Q: What does DFT-r2SCAN give for Ti3CdC2 [P63/mmc]?
A: The E_f is -0.79 eV/atom.

Task: estimate the DFT-r2SCAN result for the (100) surface of AcIr2Zn4 [P42/mnm] (remark: on (100), next to Ir).
Answer: E_ads(dissociated H₂, adjacent fragments, r2SCAN) -0.81 eV

Q: What does DFT-r2SCAN give for Y₃MnCo₈ [R3̄m, #166]?
A: The ρ_calc is 7.38 g/cm³, the energy above the convex hull of competing phases is 53 meV atom⁻¹, the cohesive energy of the solid is 4.55 eV/atom and the DOS at E_F is 0.83 per eV per atom.

Task: estimate the DFT-r2SCAN result for Pr2Ti3O8Cl2 [Pbcn].
Answer: ρ_calc 4.74 g/cm³ and energy above the convex hull of competing phases -10 meV atom⁻¹

Task: estimate the DFT-HSE06 result for In₂Si₂O₇ (indium pyrosilicate) [C2/m, #12].
Answer: calculated smallest direct band-gap energy E_g,dir 4.79 eV and calculated band gap in the presence of spin-orbit coupling 4.72 eV

Q: What does r2SCAN+rVV10 give for the (010) surface of K₂Zn₃Te₄ [Ibam, #72]?
A: The γ_surf is 0.36 J/m2.

Q: What does DFT-r2SCAN give for LaLu₈Y₇O₁₆(O₂)₈ [Cm, #8]?
A: The ρ_calc is 7.31 g/cm³, the energy above the convex hull of competing phases is 26 meV atom⁻¹ and the cohesive energy of the solid is 6.49 eV/atom.

Q: What does DFT-r2SCAN give for the (001) surface of Sc₂Ni₆Ge [C2/m, #12] (nonmagnetic calculation)?
A: The γ_surf is 1.78 J/m2.

Task: estimate the r2SCAN+rVV10 result for SrCu₂GeS₄ [P3₂21, #154].
Answer: ρ_calc 4.23 g/cm³, energy above the convex hull of competing phases -7 meV atom⁻¹ and cohesive energy of the solid 4.27 eV/atom
Measurements on SrCu2GeS4 (trigonal) find a density of 4.12 g/cm³ (calculated from X-ray cell).

Task: estimate the r2SCAN+rVV10 result for CO₂ (carbon dioxide) [Pa3̄, #205].
Answer: ρ_calc 1.82 g/cm³, energy above the convex hull of competing phases -215 meV atom⁻¹ and cohesive energy of the solid 5.83 eV/atom
As measured, it has a density of 1560 kg/m³ (dry ice).

Task: estimate the DFT-r2SCAN result for In₂Bi [P6₃/mmc, #194].
Answer: E_f 0.03 eV/atom

Q: What does RPBE give for the (103) surface of LaNi₂ZnAl₄ [Immm, #71] (slab: large)?
A: The E_ads(O) from RPBE is -1.265 eV.